Computed values

DFT-r2SCAN gives a (110)-oriented surface of rock-salt BiLa (slab: large) a H adsorption energy (r2SCAN) of 0.38 eV.
DFT-r2SCAN gives a (0001)-oriented surface of hexagonal Pt-In compound Pt₃In₂ (P6₃/mmc, #194) a H adsorption energy (r2SCAN) of -0.59 eV, a S adsorption energy (r2SCAN) of -0.78 eV and a r2SCAN adsorption energy of H relative to that of S of 0.19 eV.
DFT-r2SCAN gives a (111)-oriented surface of orthorhombic Sr₂Cu₃O₅ (strontium copper oxide) (Cmmm, #65) a H adsorption energy (r2SCAN) of -1.89 eV, a ΔE_ads(CH₃) at the r²SCAN level of -0.59 eV and a r2SCAN adsorption energy of H relative to that of CH₃ of -1.30 eV.
DFT-r2SCAN predicts that a (001)-oriented surface of tetragonal CaRu₂Ge₂ (calcium ruthenium germanide) (I4/mmm, #139) has a H adsorption energy (r2SCAN) of -0.17 eV.
DFT-r2SCAN predicts that a (010)-oriented surface of orthorhombic BCMo₂ (Cmcm, #63) has a H adsorption energy (r2SCAN) of -0.42 eV, a ΔE_ads(OH) at the r²SCAN level of -0.479 eV and a r2SCAN adsorption energy of H relative to that of OH of 0.06 eV.
DFT-r2SCAN predicts that the (11-21) surface of TaFeB (P-62m) has a H adsorption energy (r2SCAN) of -1.128 eV.
DFT-r2SCAN predicts that a (110)-oriented surface of orthorhombic FeCo₂B (iron cobalt boride) (Pnma, #62) has a H adsorption energy (r2SCAN) of -0.766 eV, a ΔE_ads(CO) at the r²SCAN level of -1.92 eV and a r2SCAN adsorption energy of H relative to that of CO of 1.15 eV.
DFT-r2SCAN gives the (001) surface of Pd4GeSb (Pnma) (slab: large) a H adsorption energy (r2SCAN) of -0.42 eV, a S adsorption energy (r2SCAN) of -1.253 eV and a r2SCAN adsorption energy of H relative to that of S of 0.83 eV.
DFT-r2SCAN predicts that a (010)-oriented surface of orthorhombic Hf-Pd-Cu compound Hf₄PdCu (Cmmm, #65) has a H adsorption energy (r2SCAN) of -0.87 eV, a N adsorption energy (r2SCAN) of -3.70 eV and a r2SCAN adsorption energy of H relative to that of N of 2.831 eV.
DFT-r2SCAN gives the (100) surface of Zr2NiGe (P21/m) a H adsorption energy (r2SCAN) of -0.86 eV.
DFT-r2SCAN gives a (001)-oriented surface of tetragonal Ho₂MoC₂ (holmium molybdenum carbide) (P4₂/mnm, #136) a H adsorption energy (r2SCAN) of -1.23 eV, a ΔE_ads(OH) at the r²SCAN level of -2.884 eV and a r2SCAN adsorption energy of H relative to that of OH of 1.65 eV.
DFT-r2SCAN predicts that a (101̄0)-oriented surface of hexagonal Ir-Zn compound Ir₃Zn (P6₃/mmc, #194) has a H adsorption energy (r2SCAN) of -0.543 eV.
DFT-r2SCAN gives a (011̄8)-oriented surface of rhombohedral Fe₆CoSi (iron cobalt silicide) (R3m, #160) (slab: large) a H adsorption energy (r2SCAN) of -0.73 eV, a N adsorption energy (r2SCAN) of -1.29 eV and a r2SCAN adsorption energy of H relative to that of N of 0.56 eV.
DFT-r2SCAN predicts that a (0001)-oriented surface of rhombohedral CuGeSbTe (R3m, #160) has a H adsorption energy (r2SCAN) of 0.45 eV.
DFT-r2SCAN gives the (100) surface of V3Ni4As4 (Pm) a H adsorption energy (r2SCAN) of -0.32 eV, a ΔE_ads(CO) at the r²SCAN level of -1.442 eV and a r2SCAN adsorption energy of H relative to that of CO of 1.12 eV.
DFT-r2SCAN gives the (110) surface of Bi12NiO20 (I23) (slab: large) a H adsorption energy (r2SCAN) of -2.03 eV, a ΔE_ads(CH₃) at the r²SCAN level of -0.77 eV and a r2SCAN adsorption energy of H relative to that of CH₃ of -1.26 eV.